compound, symmetry, case, theory, D(E) averaged from about 0.4 eV below to about 0.4 eV above EF [states/eV per atom]
Sr3Mg2Au4Ga2, P-3m1, "neutral Sr vacancy (12-fold site), 33-atom cell", GGA-PBEsol, 0.515